First-principles data

With PBE, we obtain for rhombohedral aluminum(III) oxide in R3̄, #148 an energy relative to the C2/m structure of 51.83 meV/atom. Calculations on CLYC (caesium lithium yttrium chloride) with r2SCAN (remark: doubtful) yield a hole mass (harmonic mean over directions) of 1.614 m_e.